Simulation summary

1. ordered HfS0.2Se1.8 (space group P3m1, No. 156), neutral selenium monovacancy (site 3 of 9), 45-atom cell, μ_i = μ_i(pure element): r²SCAN+D3(BJ)-ATM formation energy 4.1 eV